Computed values

Crystal  Space group  Theory  Remark  Energy of mixing from WTlOBr4 and WTlOI4 in the C2/m structure [meV/atom]
WTlOIBr3  Cm  optB86b-vdW  doubtful: it includes the strain energy of another functional's geometry  0.707
WTlOI2Br2  C2/m  PET-MAD-S 1.6 (machine-learned potential)  doubtful: it includes the strain energy of another functional's geometry  0.292